formula  space group  case  functional  remark  result
amorphous In-Zn mixed oxide with a molar In-to-Zn ratio of 5:1  -  O atom (bonded to 2 In and 1 Zn; 3.77 Å from the defect) at interstitial H (charge +1; as a hydroxyl; nearest metals Zn at 2.3 Å, In at 2.4 Å, In at 2.4 Å, In at 2.6 Å and In at 3.7 Å)  LAK on r²SCAN geometries  such values missed their lab check; a learned potential made the glass; the sign means little, as η is near 1  ¹⁷O quadrupolar coupling constant C_Q -3.58 MHz
a single Ge adatom on Al(111)  -  -  DFT (PBEsol)  the same calculation in r2SCAN+rVV10 missed its lab check on barriers; the saddle is unconfirmed  ΔE_hop, easy direction 0.037 eV
4H-SiC  P63mc  Ta on Si's site, 4H polytype, charge -1, spin 1, on the quasi-cubic site of Si, about C3v symmetry, nucleus: C with 4 Si at 1.88 Å, 4.22 Å from the atom with the most spin, mean of 6 alike  r²SCAN on HSE06 geometries  -  N↑ − N↓ in the atom's Voronoi cell 0.012 electrons
TiSi  Pnma  Ge on Ti's site  RPBE on r²SCAN geometries  not checked against measurements  Ge impurity formation energy, referenced to bulk Ge and bulk Ti 3.95 eV
LaCl3 (10-10)  -  top La atom (originally bonded to 8 Cl) carrying 1 HCOO (the surface has 1 Cl fewer), simulation cell with a 1.96 nm² cross-section parallel to the surface  r²SCAN+rVV10  -  Bader charge q of the lanthanum atom 2.18 e; summed ligand Bader charge -0.72 e; outward relaxation of the La atom 0.03 angstrom; d_min(La–surface) 2.90 angstrom; number of remaining La–surface bonds 7
a shorted capacitor of polar (Pca21) Hf0.5Zr0.5O2 (001) between Mo(110) electrodes  -  8 cation planes thick, ordered alloy, bcc Mo strained to fit the film, single domain, polarization counted from cubic fluorite, with Sn in place of all the outermost cations at its top interface, at the bottom electrode  PBEsol with a finer k-mesh on r²SCAN+rVV10 geometries  the same calculation in r2SCAN+rVV10 missed its lab check; an interface reacted; includes any change in the interface's bonding  change in the interfacial barrier EC − EF on ferroelectric switching (P away from minus toward the electrode) 0.09 eV
amorphous Ga-Zn mixed oxide with a molar Ga-to-Zn ratio of 1:2  -  Zn atom (neighbours O at 1.90, 2.00, 2.05 and 2.16 Å; nearest metal Zn at 2.78 Å; 5.09 Å from the defect) at an O vacancy holding one H (charge 0; as H on metal; the missing O was bonded to 1 Ga and 3 Zn; nearest metals Ga at 2.0 Å, Zn at 2.0 Å, Zn at 2.3 Å, Zn at 2.4 Å and Ga at 3.6 Å)  LAK on r²SCAN geometries  a learned potential made the glass; this form is never the stable one in HSE06  l = 0 component of the spin population in the atom's PAW augmentation sphere 0.002 electrons; l = 1 projected spin population in the atom's PAW augmentation sphere 0.001 electrons; d spin density integrated over the atom's PAW sphere 0.001 electrons
amorphous indium gallium zinc oxide with an atomic ratio of In:Ga:Zn = 3:1:1  -  O atom (neighbours Ga at 2.04 Å (which has 5 O), In at 2.14 Å (5 O), Zn at 2.18 Å (4 O), In at 2.29 Å (6 O); 2.96 Å from the defect) at an O vacancy (charge +2; the missing O was bonded to 4 In; nearest metals In at 2.2 Å, In at 2.6 Å, In at 2.7 Å, In at 3.1 Å and In at 3.6 Å)  r²SCAN with a full core hole  such values missed their lab check; a learned potential made the glass  ΔE_onset (O K-edge XAS, relative to the same atom without the defect) -0.12 eV; defect-induced shift of the same atom's O K-edge absorption centroid -0.33 eV
amorphous In-Zn mixed oxide with a molar In-to-Zn ratio of 1:2  -  In atom (bonded to 6 O at 2.12 to 2.22 Å), non-defective cell, melt-quench realization 7  HSE06 on r²SCAN geometries  such values missed their lab check, which had only other elements; a learned potential made the glass  QCC C_Q for In-115 -175 MHz
monoclinic Ga2O3  -  V_O-Zr_Ga, Ga site with 6 O neighbours at a mean 2.00 Å and O site with 3 Ga neighbours at a mean 1.87 Å, magnetic moment 0 μ_B at q = +1 and 1 μ_B at q = 0  r2SCAN meta-GGA  the pair isn't bound at some charges; one charge would lose its carrier to a band; from an extrapolated curve; such values missed their lab check  energy released on relaxing charge state 0 from the equilibrium geometry of charge state +1 to its own 1.30 eV; Huang–Rhys factor for lattice relaxation after the charge-state change +1 → 0, evaluated in charge state 0 44
Si(111) slab bearing a single chemisorbed OH on every top-layer atom  -  band of the antisymmetric Si-O stretch of O bonded to two Si (one mode per cell) at the reacting site after the step O-H* + SiMe3(NMe2) → O-SiMe3* + HNMe2, cell covering 1.2 square nanometres  DFT (PBEsol)  an idealized termination; the product may have lower forms  harmonic vibrational frequency 1064 cm-1
bare Si0.5Ge0.5(100), with buckled dimers (p(2×2))  -  Si atom (bonded to 3 Cl and Si) of intact adsorbed Si2Cl6, coverage 0.82 per nm²  r²SCAN+rVV10  one random arrangement of the alloy; at best metastable, as a reacted form is lower  length of the shortest silicon–chlorine bond 2.05 angstrom; d_max(Si–Cl) 2.34 angstrom; interatomic distance between bonded Si atoms 2.47 angstrom; z coordinate relative to the highest non-hydrogen atom of the slab without adsorbate 2.5 angstrom